Simulation summary

TlNiSbS₃ (P2₁/m, #11) | r2SCAN+rVV10 shifted to the HSE06 gap | calculated absorption edge offset above E_g: 0.07 eV | photon energy at which the direct absorption coefficient reaches 10 μm⁻¹: 0.87 eV | 589 nm absorption coefficient due to k-conserving transitions: 23 per μm | ideal solar cell efficiency η (thickness L = 0.5 μm, direct absorption): 23.3 %
AgIrS2 (P21/m) | r2SCAN shifted to the HSE06 gap | calculated absorption edge offset above E_g: 0.30 eV | photon energy at which the direct absorption coefficient reaches 10 μm⁻¹: 2.33 eV | 589 nm absorption coefficient due to k-conserving transitions: 1.3 per μm | ideal solar cell efficiency η (thickness L = 0.5 μm, direct absorption): 17.0 %
K₃NdPm₂Te₆ (C2/m, #12) | r2SCAN+rVV10 shifted to the HSE06 gap (remark: 4f levels left out) | calculated absorption edge offset above E_g: 0.80 eV | photon energy at which the direct absorption coefficient reaches 10 μm⁻¹: 2.79 eV | 589 nm absorption coefficient due to k-conserving transitions: 0.00 per μm | ideal solar cell efficiency η (thickness L = 0.5 μm, direct absorption): 6.2 %
Li₃Y₃TiS₈ (R3̄m, #166) | r2SCAN shifted to the HSE06 gap | calculated absorption edge offset above E_g: 0.15 eV | photon energy at which the direct absorption coefficient reaches 10 μm⁻¹: 2.60 eV | 589 nm absorption coefficient due to k-conserving transitions: 0.00 per μm | ideal solar cell efficiency η (thickness L = 0.5 μm, direct absorption): 16.6 %
NaGaAs (C2/m, #12) | r2SCAN shifted to the HSE06 gap | calculated absorption edge offset above E_g: 0.35 eV | photon energy at which the direct absorption coefficient reaches 10 μm⁻¹: 1.95 eV | 589 nm absorption coefficient due to k-conserving transitions: 11 per μm | ideal solar cell efficiency η (thickness L = 0.5 μm, direct absorption): 16.6 %
Rb₄PoS (R3̄m, #166) | r2SCAN shifted to the HSE06 gap + SOC | calculated absorption edge offset above E_g: 0.16 eV | photon energy at which the direct absorption coefficient reaches 10 μm⁻¹: 2.98 eV | 589 nm absorption coefficient due to k-conserving transitions: 1.8 per μm | ideal solar cell efficiency η (thickness L = 0.5 μm, direct absorption): 23.1 %
Na2HoSbS4 (P2/m) | r2SCAN shifted to the HSE06 gap (remark: 4f levels left out) | calculated absorption edge offset above E_g: 0.28 eV | photon energy at which the direct absorption coefficient reaches 10 μm⁻¹: 3.04 eV | 589 nm absorption coefficient due to k-conserving transitions: 0.00 per μm | ideal solar cell efficiency η (thickness L = 0.5 μm, direct absorption): 12.6 %
Bi₆Zn₃Fe₄O₂₄ (P1̄, #2) | r2SCAN+U shifted to the HSE06 gap | calculated absorption edge offset above E_g: 0.29 eV | photon energy at which the direct absorption coefficient reaches 10 μm⁻¹: 2.09 eV | 589 nm absorption coefficient due to k-conserving transitions: 10 per μm | ideal solar cell efficiency η (thickness L = 0.5 μm, direct absorption): 23.5 %
Ca₂EuSbBr₃ (P4/mmm, #123) | r2SCAN+rVV10 shifted to the HSE06 gap | calculated absorption edge offset above E_g: 0.01 eV | photon energy at which the direct absorption coefficient reaches 10 μm⁻¹: 1.93 eV | 589 nm absorption coefficient due to k-conserving transitions: 8.6 per μm | ideal solar cell efficiency η (thickness L = 0.5 μm, direct absorption): 29.5 %
K3NaSi4 (P21/c) | r2SCAN shifted to the HSE06 gap | calculated absorption edge offset above E_g: 0.27 eV | photon energy at which the direct absorption coefficient reaches 10 μm⁻¹: 2.25 eV | 589 nm absorption coefficient due to k-conserving transitions: 5.5 per μm | ideal solar cell efficiency η (thickness L = 0.5 μm, direct absorption): 19.6 %
Sr₃Ag₂Sc₂O₅S₂ (I4/mmm, #139) | r2SCAN shifted to the HSE06 gap | calculated absorption edge offset above E_g: 0.02 eV | photon energy at which the direct absorption coefficient reaches 10 μm⁻¹: 4.11 eV | 589 nm absorption coefficient due to k-conserving transitions: 0.00 per μm | ideal solar cell efficiency η (thickness L = 0.5 μm, direct absorption): 11.3 %
BiCdSe2Cl (C2/m) | r2SCAN shifted to the HSE06 gap + SOC | calculated absorption edge offset above E_g: 0.33 eV | photon energy at which the direct absorption coefficient reaches 10 μm⁻¹: 2.29 eV | 589 nm absorption coefficient due to k-conserving transitions: 3.8 per μm | ideal solar cell efficiency η (thickness L = 0.5 μm, direct absorption): 20.7 %
Tl2Y2UTe6 (C2/m) | r2SCAN+rVV10 shifted to the HSE06 gap | calculated absorption edge offset above E_g: 0.14 eV | photon energy at which the direct absorption coefficient reaches 10 μm⁻¹: 2.42 eV | 589 nm absorption coefficient due to k-conserving transitions: 7.1 per μm | ideal solar cell efficiency η (thickness L = 0.5 μm, direct absorption): 27.5 %
BaYCuTe3 (Cmcm) | r2SCAN+rVV10 shifted to the HSE06 gap | calculated absorption edge offset above E_g: 0.74 eV | photon energy at which the direct absorption coefficient reaches 10 μm⁻¹: 2.90 eV | 589 nm absorption coefficient due to k-conserving transitions: 2.5 per μm | ideal solar cell efficiency η (thickness L = 0.5 μm, direct absorption): 15.6 %
La₂Nd₂O₄Se₃ (Amm2, #38) | r2SCAN shifted to the HSE06 gap (remark: 4f levels left out) | calculated absorption edge offset above E_g: 0.13 eV | photon energy at which the direct absorption coefficient reaches 10 μm⁻¹: 2.40 eV | 589 nm absorption coefficient due to k-conserving transitions: 0.00 per μm | ideal solar cell efficiency η (thickness L = 0.5 μm, direct absorption): 15.6 %
Li3PaI2Cl6 (C2/m) | r2SCAN+rVV10 shifted to the HSE06 gap | calculated absorption edge offset above E_g: 0.03 eV | photon energy at which the direct absorption coefficient reaches 10 μm⁻¹: 2.54 eV | 589 nm absorption coefficient due to k-conserving transitions: 0.00 per μm | ideal solar cell efficiency η (thickness L = 0.5 μm, direct absorption): 17.6 %
AgCu₅Cl₁₂ (P1̄, #2) | r2SCAN+rVV10 shifted to the HSE06 gap | calculated absorption edge offset above E_g: 0.48 eV | photon energy at which the direct absorption coefficient reaches 10 μm⁻¹: 2.32 eV | 589 nm absorption coefficient due to k-conserving transitions: 4.8 per μm | ideal solar cell efficiency η (thickness L = 0.5 μm, direct absorption): 18.2 %
Rb4K2SbAs (P-6m2) | r2SCAN+rVV10 shifted to the HSE06 gap | calculated absorption edge offset above E_g: 0.24 eV | photon energy at which the direct absorption coefficient reaches 10 μm⁻¹: 1.85 eV | 589 nm absorption coefficient due to k-conserving transitions: 34 per μm | ideal solar cell efficiency η (thickness L = 0.5 μm, direct absorption): 17.8 %
iseite (Mn₂Mo₃O₈) | r2SCAN+U shifted to the HSE06 gap | calculated absorption edge offset above E_g: 0.07 eV | photon energy at which the direct absorption coefficient reaches 10 μm⁻¹: 2.98 eV | 589 nm absorption coefficient due to k-conserving transitions: 0.00 per μm | ideal solar cell efficiency η (thickness L = 0.5 μm, direct absorption): 8.8 %
indium monoselenide (C2/m, #12) | r2SCAN+rVV10 shifted to the HSE06 gap | calculated absorption edge offset above E_g: 0.06 eV | photon energy at which the direct absorption coefficient reaches 10 μm⁻¹: 2.67 eV | 589 nm absorption coefficient due to k-conserving transitions: 3.8 per μm | ideal solar cell efficiency η (thickness L = 0.5 μm, direct absorption): 22.6 %
indium tellurate (P4₂/mnm, #136) | r2SCAN shifted to the HSE06 gap | calculated absorption edge offset above E_g: 0.78 eV | photon energy at which the direct absorption coefficient reaches 10 μm⁻¹: 4.39 eV | 589 nm absorption coefficient due to k-conserving transitions: 0.00 per μm | ideal solar cell efficiency η (thickness L = 0.5 μm, direct absorption): 2.1 %
scheelite-type CsRuO₄ | r2SCAN shifted to the HSE06 gap | calculated absorption edge offset above E_g: 0.08 eV | photon energy at which the direct absorption coefficient reaches 10 μm⁻¹: 1.73 eV | 589 nm absorption coefficient due to k-conserving transitions: 3.3 per μm | ideal solar cell efficiency η (thickness L = 0.5 μm, direct absorption): 14.5 %
GaSeS (P1, #1) | r2SCAN+rVV10 shifted to the HSE06 gap | calculated absorption edge offset above E_g: 0.11 eV | photon energy at which the direct absorption coefficient reaches 10 μm⁻¹: 3.20 eV | 589 nm absorption coefficient due to k-conserving transitions: 1.5 per μm | ideal solar cell efficiency η (thickness L = 0.5 μm, direct absorption): 21.2 %
K₂HgGeTe₄ (I4̄2m, #121) | r2SCAN+rVV10 shifted to the HSE06 gap | calculated absorption edge offset above E_g: 0.44 eV | photon energy at which the direct absorption coefficient reaches 10 μm⁻¹: 2.06 eV | 589 nm absorption coefficient due to k-conserving transitions: 11 per μm | ideal solar cell efficiency η (thickness L = 0.5 μm, direct absorption): 20.6 %
Cs₃ScAs₂ (Ibam, #72) | r2SCAN+rVV10 shifted to the HSE06 gap | calculated absorption edge offset above E_g: 0.43 eV | photon energy at which the direct absorption coefficient reaches 10 μm⁻¹: 2.32 eV | 589 nm absorption coefficient due to k-conserving transitions: 3.0 per μm | ideal solar cell efficiency η (thickness L = 0.5 μm, direct absorption): 19.2 %
Bi₂Se₂S (R3̄m, #166) | r2SCAN+rVV10 shifted to the HSE06 gap | calculated absorption edge offset above E_g: 0.46 eV | photon energy at which the direct absorption coefficient reaches 10 μm⁻¹: 2.04 eV | 589 nm absorption coefficient due to k-conserving transitions: 13 per μm | ideal solar cell efficiency η (thickness L = 0.5 μm, direct absorption): 19.6 %
Ba₂Ca₂As₂O (I4/mmm, #139) | r2SCAN+rVV10 shifted to the HSE06 gap | calculated absorption edge offset above E_g: 0.02 eV | photon energy at which the direct absorption coefficient reaches 10 μm⁻¹: 2.73 eV | 589 nm absorption coefficient due to k-conserving transitions: 5.3 per μm | ideal solar cell efficiency η (thickness L = 0.5 μm, direct absorption): 31.3 %
LiPb₂YSe₄ (P2/m, #10) | r2SCAN shifted to the HSE06 gap + SOC | calculated absorption edge offset above E_g: 0.25 eV | photon energy at which the direct absorption coefficient reaches 10 μm⁻¹: 2.57 eV | 589 nm absorption coefficient due to k-conserving transitions: 5.4 per μm | ideal solar cell efficiency η (thickness L = 0.5 μm, direct absorption): 23.6 %
K2ErSbTe4 (P2/m) | r2SCAN+rVV10 shifted to the HSE06 gap (remark: 4f levels left out) | calculated absorption edge offset above E_g: 0.17 eV | photon energy at which the direct absorption coefficient reaches 10 μm⁻¹: 2.26 eV | 589 nm absorption coefficient due to k-conserving transitions: 2.0 per μm | ideal solar cell efficiency η (thickness L = 0.5 μm, direct absorption): 22.4 %
K₃ScCr₂Se₆ (C2/m, #12) | r2SCAN shifted to the HSE06 gap | calculated absorption edge offset above E_g: 0.42 eV | photon energy at which the direct absorption coefficient reaches 10 μm⁻¹: 2.27 eV | 589 nm absorption coefficient due to k-conserving transitions: 0.078 per μm | ideal solar cell efficiency η (thickness L = 0.5 μm, direct absorption): 15.0 %
Ba₂Ag₂NpS₅ (C2/m, #12) | r2SCAN+rVV10 shifted to the HSE06 gap | calculated absorption edge offset above E_g: 0.60 eV | photon energy at which the direct absorption coefficient reaches 10 μm⁻¹: 2.79 eV | 589 nm absorption coefficient due to k-conserving transitions: 0.32 per μm | ideal solar cell efficiency η (thickness L = 0.5 μm, direct absorption): 13.1 %
K₅CmO₅ (C2/m, #12) | r2SCAN shifted to the HSE06 gap | calculated absorption edge offset above E_g: 0.44 eV | photon energy at which the direct absorption coefficient reaches 10 μm⁻¹: 4.22 eV | 589 nm absorption coefficient due to k-conserving transitions: 6.0 per μm | ideal solar cell efficiency η (thickness L = 0.5 μm, direct absorption): 15.9 %